Calculated properties

Calculations on Ga on Si's site next to Ga on Si's site in 4H-SiC (P63mc) (in its lowest form at each charge) with DFT-HSE06 (remark: the spin is unsure; not checked against measurements) yield a change in defect formation energy at -1.5% volumetric strain under hydrostatic deformation, charge state 0 of 186 meV, a change in defect formation energy at +1.5% volumetric strain under hydrostatic deformation, charge state 0 of -183 meV, a formation enthalpy change of the defect in charge state 0 with -2% equibiaxial strain in the (001) plane of 263 meV, a formation enthalpy change of the defect in charge state 0 with +2% equibiaxial strain in the (001) plane of -308 meV, a strain-induced shift in formation energy for the lowest-energy defect orientation, uniaxial stress along [100], -1% strain, q = 0 of -72 meV and a strain-induced shift in formation energy for the lowest-energy defect orientation, uniaxial stress along [100], +1% strain, q = 0 of -129 meV.

Calculations on a defect pair of a N atom occupying an O lattice site and an In atom occupying a Sn lattice site in cassiterite (tin(IV) oxide) (most favourable atomic arrangement for each defect charge) with DFT-HSE06 (remark: the pair may not be bound; the supercell may bias an open shell's anisotropy; not checked against measurements) yield a variation in defect formation energy with Fermi level at the top of the valence band, charge state -1, isotropic volume change of -1.5% of 155 meV, a variation in defect formation energy with Fermi level at the top of the valence band, charge state -1, isotropic volume change of +1.5% of -151 meV, an E<sub>form</sub>(ε<sub>biax</sub> = -2%) − E<sub>form</sub>(ε<sub>biax</sub> = 0), (001) plane, q = -1, E<sub>F</sub> = E<sub>V</sub> of 256 meV, an E<sub>form</sub>(ε<sub>biax</sub> = +2%) − E<sub>form</sub>(ε<sub>biax</sub> = 0), (001) plane, q = -1, E<sub>F</sub> = E<sub>V</sub> of -219 meV, a formation energy at -1% strain under [100] uniaxial stress relative to the unstrained crystal, charge state -1, energetically most favourable orientation, Fermi level at the valence band maximum of 26 meV and a formation energy at +1% strain under [100] uniaxial stress relative to the unstrained crystal, charge state -1, energetically most favourable orientation, Fermi level at the valence band maximum of -24 meV.

With DFT-HSE06, we obtain for a defect pair of a S atom occupying an O lattice site and a C atom occupying an O lattice site in monoclinic hafnium(IV) oxide (most favourable atomic arrangement for each defect charge) (remark: not checked against measurements) a change in defect formation energy at -1.5% volumetric strain under hydrostatic deformation, charge state 0 of 124 meV, a change in defect formation energy at +1.5% volumetric strain under hydrostatic deformation, charge state 0 of -147 meV, a formation enthalpy change of the defect in charge state 0 with -2% equibiaxial strain in the (001) plane of 489 meV, a formation enthalpy change of the defect in charge state 0 with +2% equibiaxial strain in the (001) plane of -449 meV, a ΔE<sub>f</sub> (q = 0) at -1% strain under uniaxial stress along [100] of 16 meV and a ΔE<sub>f</sub> (q = 0) at +1% strain under uniaxial stress along [100] of -21 meV.